Al2IrLa [R3m, No. 160], (11-20) facet, 6.5 Å thick film by vdW-DF (remark: doubtful: it includes the strain energy of another functional's geometry) → γ_surf 1.3 J/m2
LuPtAs [P63/mmc], Ni substituting for Pt, 1 in 12 by DFT-r2SCAN → energy of substitution 0.6 eV
1T-SiTe2 by r²SCAN+D3(BJ) → near-Fermi-level density of states (DOS, window half-width ≈ 0.4 eV) 0.388 states/eV per atom
Po [Pm-3m, No. 221], (311) facet, 8.0 Å thick film by DFT-PBEsol → near-Fermi-level density of states (DOS, window half-width ≈ 0.2 eV) 0.374 states/eV per atom
Cu2Ni3Ge2 [R-3m], neutral H interstitial, 28-atom cell, from the pure elements by r²SCAN+rVV10 → energy of formation 0.4 eV
Sb3Se2 [R-3m, No. 166], point defect V_Sb (q = 0) (3-fold site), 35-atom supercell, Sb-rich conditions by rVV10 → energy of formation 0.6 eV
AgPd2Sn4 [R-3m, No. 166], point defect Ga_Sn (10-fold site), 1 out of 16 by optPBE-vdW → near-Fermi-level density of states (DOS, window half-width ≈ 0.4 eV) 0.395 states/eV per atom
HgPbTe2 [P4/mmm, No. 123] by MS2 → excess enthalpy over a mechanical mixture of Fm-3m PbTe and Fm-3m HgTe 58.79 meV/atom
Cu3Pd3Pt [R-3, No. 148], (0001) facet, 8.7 Å thick film by DFT-HSE06 → calculated bandgap 0.0 eV
Mg3Au2Zn2 [Cmmm], neutral Au-on-Zn antisite, 28-atom cell, from the pure elements by r²SCAN+D4 → energy of formation -0.8 eV
FeRh5Pt4 [P4/mmm], (101) surface, 10.7 Å film by DFT-PBEsol (remark: not the ground state) → average distance from each atom to its closest neighbor 2.600 Å, z_max − z_min of the slab's atomic positions 10.06 Å, minimum distance between any two atoms 2.481 Å
BiGa4In [P6/mmm, No. 191], (11-20) facet, 9.5 Å thick film by DFT-r2SCAN (remark: doubtful: it includes the strain energy of another functional's geometry) → γ_surf 0.3 J/m2
MgCu2Zn4 [I4/mmm] by DFT-r2SCAN → cell volume per atom 14 Å³/atom
Pd3AgCu2Au2In4 [P3m1] by DFT-r2SCAN → cell volume per atom 17 Å³/atom
F4HKOTe [P21, No. 4] by DFT-HSE06 → cell parameter a 4.987 Å, cell length b 7.000 Å, unit-cell parameter c 7.817 Å
MgMoO6Te, point defect Ta_Mo in a sheet, 1 out of 4 by DFT-HSE06 → calculated maximum gap around the Fermi energy 2.582 eV, calculated ε(lowest unoccupied) − ε(highest occupied) 1.023 eV, net spin magnetisation per cell 1 μ_B, highest spin moment of any atom 0.220 μ_B
Ag4Al [C2/m], Pd substituting for Ag, 1 in 24 by SevenNet-0 (machine-learned potential) → energy of substitution -0.8 eV
AgZn2Zr [P4/mmm, No. 123], point defect Zn_Zr (q = 0), 32-atom supercell, referenced to the pure elements by DFT-PBEsol → energy of formation 0.7 eV
MgO8Sn7 [Amm2, No. 38], two-dimensional structure, thickness of 2 layers by rev-vdW-DF2 → cleavage energy E_cl 0.4 J/m2
UNCl [P4/nmm] by DFT-r2SCAN (remark: doubtful) → near-Fermi-level density of states (DOS, window half-width ≈ 0.4 eV) 0.654 states/eV per atom, near-E_F spin polarization 99.91 %
Ga2In2S3Se [Cm, No. 8] by PET-MAD-S 1.6+D3(BJ) (machine-learned potential) → incompressibility 34 GPa
Hf4N4Nb [I4/m, No. 87], (001) facet, 9.1 Å thick film by r²SCAN+rVV10 (remark: doubtful: it includes the strain energy of another functional's geometry) → γ_surf 2.0 J/m2
Ba2N3V [Cmcm, No. 63], point defect C_N (6-fold site), 1 out of 18 by DFT-PBEsol → net spin magnetisation per cell 1 μ_B, highest spin moment of any atom 0.288 μ_B
HfSeTe [C2/m, No. 12], two-dimensional structure, thickness of 2 layers by DFT-r2SCAN → ionisation energy 5.0 eV